DFT results

We ran transition-state theory on HSE06-D3(BJ)//r2SCAN+rVV10 with a CCSD(T) cluster correction on the reaction GeH3SiH3(g) → GeH3* + SiH3* (dissociative adsorption) at two bonded surface atoms (bare Si and bare Si) on silicon (110) passivated with hydrogen except at the sites involved (1.25 nm² cell) (remark: r2SCAN+rVV10 missed its lab check on barriers; a lower path may exist) and found that its log10 of the rate constant (s⁻¹) for reaction from the adsorbed state at 800 °C is 8.1 and its log10 of the rate constant (s⁻¹) for reaction from the adsorbed state at 1000 °C is 8.8.